W$_{5}$Ti$_{3}$ (Im$\bar{3}$m, #229) was studied in r2SCAN, where its electronic DOS in a window of about ±0.2 eV centered on the Fermi energy equals 1.260 states/eV per atom, its modulus of rigidity (Hill average) equals 60.84 GPa, its VRH Young's modulus equals 167.7 GPa, its elastic constant C$_{11}$ equals 308.4 GPa, its elastic constant C$_{12}$ equals 190.0 GPa and its elastic constant C$_{44}$ equals 61.95 GPa. Within HISS, AlGaMg (Imma, #74) is found to have an electronic DOS in a window of about ±0.2 eV centered on the Fermi energy of 0.303 states/eV per atom.